According to HSE06+D3(BJ), interstitial H near the interface of amorphous SiO2 on monolayer MoS2 (0.4 Å into the monolayer MoS2 from interface 2, bonded to 1 O at charge +1, bonded to 1 S at charge -1) (remark: one site in one model; a metastable level; this method missed its lab check; includes rebonding) has an ε_vert(0 → +1) − E_VBM(monolayer MoS₂) of 0.73 eV, a structural relaxation energy after vertical charging, q = 0 to q = +1 of 1.34 eV and a configuration-coordinate difference ΔQ between the +1 and 0 charge states of 3.6 amu^½ Å.